## Ta$_{3}$WN$_{4}$ [P$\bar{6}$m2]
GGA-PBEsol results
formation energy from the elements: -1.08 eV per atom

## Zr$_{6}$C$_{2}$N [P$\bar{3}$1m]
HSE results
formation energy from the elements: -0.92 eV per atom

## Nb$_{2}$AuC [R$\bar{3}$m]
r²SCAN results
formation energy from the elements: -0.50 eV per atom

## Cs$_{2}$SnCl$_{2}$Br$_{2}$ [I4/mmm]
mBEEF results
formation energy from the elements: -1.73 eV per atom

## ordered Ti$_{3}$Ni$_{2}$In$_{0.5}$Ga$_{0.5}$ [I4/mmm]
SCAN results
remark: doubtful: it includes the strain energy of another functional's geometry
formation energy from the elements: -0.40 eV per atom

## MgO2 [Pa-3]
LDA results
remark: doubtful: it includes the strain energy of another functional's geometry
formation energy from the elements: -2.04 eV per atom
observed: formation enthalpy -148.9 kcal/mol, or -2.152 eV/atom (298 K)

## Ba$_{2}$LaO$_{3}$F [P4/nmm]
GGA-PBEsol results
formation energy from the elements: -3.09 eV per atom

## Mo2GaC [R3m]
vdW-DF2 results
formation energy from the elements: -0.02 eV per atom

## HfNbAg [P4/nmm]
GGA-PBEsol results
formation energy from the elements: -0.10 eV per atom

## Sn2S3Te [C2/m]
PET-OMAD-S (machine-learned potential) results
remark: doubtful: it includes the strain energy of another functional's geometry
formation energy from the elements: -0.32 eV per atom

## Ti$_{2}$TaAl [Fm$\bar{3}$m]
rev-vdW-DF2 results
remark: doubtful: it includes the strain energy of another functional's geometry
formation energy from the elements: -0.17 eV per atom

## CuSnBi [P6$_{3}$mc]
vdW-DF3-opt2 results
formation energy from the elements: 0.09 eV per atom

## YLuNbAsO$_{8}$ [I$\bar{4}$m2]
GGA-PBEsol results
formation energy from the elements: -2.76 eV per atom

## NbSi2C3 [Imm2]
PET-OMat-S (machine-learned potential) results
formation energy from the elements: 0.09 eV per atom

## IrRh$_{2}$Al$_{3}$ [Cmmm]
optB86b-vdW results
formation energy from the elements: -1.03 eV per atom

## Cs$_{2}$Zn$_{3}$Zr$_{2}$S$_{8}$ [P$\bar{1}$]
r²SCAN results
formation energy from the elements: -1.39 eV per atom